Calculations on trigonal C3 N3 V2 W4 in P3m1 (in the Nb2W4C3N3 lattice) with PET-OMat-S (machine-learned potential) yield an isotropic shear modulus μ (Hill approximation) of 166.8 GPa, an aggregate Young's modulus Y (VRH) of 409.7 GPa, an elastic stiffness c11 of 509.6 GPa, an elastic stiffness c12 of 128.4 GPa, an elastic stiffness c13 of 98.86 GPa and an elastic stiffness c33 of 592.1 GPa.